- decomposition of surface-bound N₂H₄ to surface-bound NH₂NH and H on Ru(0001) with 2.9 coadsorbed PF₃ per nm², 1.02 nm² of surface per periodic cell: rev-vdW-DF2 N-H separation at the saddle point for the dissociating bond 1.55 Å, magnitude of the imaginary frequency at the transition state in the rigid-slab approximation 1098 cm⁻¹, net charge on the adsorbate at the saddle point (Bader partitioning) -0.10 e, zero-point energy correction to the forward activation energy -0.27 eV
- conversion of N₂H₄* + I* to NH₂NH* + HI* on the N termination of ε-TaN(101̄1): rev-vdW-DF2 N-H separation at the saddle point for the dissociating bond 2.14 Å, d(H–I) at the transition state for the incipient bond 1.68 Å, magnitude of the imaginary frequency at the transition state in the rigid-slab approximation 202 cm⁻¹, net charge on the adsorbate at the saddle point (Bader partitioning) -0.49 e, zero-point energy correction to the forward activation energy -0.20 eV